Computed values

Within RPBE ΔSCF on r²SCAN+rVV10 geometries, a surface Ru atom (bonded to 9 Ru, and to N of the adsorbate; 0.1 Å above the adsorbate-free surface's top heavy atom; one of 2 alike) beside the adsorbed product of the step Ti(NMe2)4 → Ti(NMe2)3* + NMe2* on bare (0001)-oriented ruthenium surface (coverage 0.99 per nm²) (remark: its lab check passed, but had no case like this; the product may have lower forms) is found to have a Ru 3d5/2 binding energy (referenced to the Fermi level, calibrated to one measured line) of 279.76 eV and a Ru 3d5/2 binding energy shift relative to the substrate peak of -0.23 eV.
Within PBEsol ΔSCF on r²SCAN+rVV10 geometries, a surface Ru atom (bonded to 6 Al and 4 Ru, and to 2 Cl of the adsorbate; 0.2 Å above the adsorbate-free surface's top heavy atom) beside reacted NbCl5 (split into Cl3Nb (on Al and Ru) and 2 × Cl (on Al and Ru)) on clean RuAl(110) (coverage 1.00 per nm²) (remark: its lab check passed, but had no case like this; its calibration, in a metal, may not carry over; other products may be lower) is found to have a Ru 3d5/2 binding energy (referenced to the Fermi level, calibrated to one measured line) of 278.86 eV.